DFT results

At the HSE06 level, AcBN2 (Cmc21) shows a calculated direct band gap of 3.28 eV. At the HSE06 level, MgZnSi2O6 (R-3) shows a calculated direct band gap of 5.95 eV. At the r2SCAN level, monoclinic CaLuReO6 (P2) shows a calculated direct band gap of 2.25 eV. At the HSE06 level, monoclinic LiGaH4 (P2/c) shows a calculated direct band gap of 5.37 eV. At the HSE06 level, monoclinic Ga3AsS3 (Pc) shows a calculated direct band gap of 2.62 eV. According to r2SCAN, CaGeF (R-3m) has a calculated direct band gap of 1.65 eV. At the HSE06 level, antiperovskite Sr3GeO (Pnma) shows a calculated direct band gap of 0.79 eV, a theoretical density of 4.52 g/cm3 and an E_hull (compound itself excluded from the hull) of -12 meV per atom. According to HSE06, monoclinic Li3NH(NH2) (Pm) has a calculated direct band gap of 3.50 eV.